Computed values

formula; symmetry; case; functional; result
trigonal HfV₂Rh₉; P3̄m1, no. 164; -0.8% biaxial strain in the (0001) plane; MACE-MPA-0 (machine-learned potential); cell volume per atom 14.3 Å^3/atom
tetragonal ordered InP₀.₂₅Sb₀.₇₅; P4̄m2, no. 115; -; PBEsol; ΔHf -0.07 eV/atom
cubic NbFeP; F4̄3m, no. 216; -; PET-OMat-S+D3(BJ) (machine-learned potential); K0 212 GPa
tetragonal AgBiOTe; P4/nmm, no. 129; +2.25% shear strain between [001] and [110]; HSE06; "calculated direct band gap 0.997 eV; strain energy Es 0.662 meV/atom; σ_shear 0.509 GPa"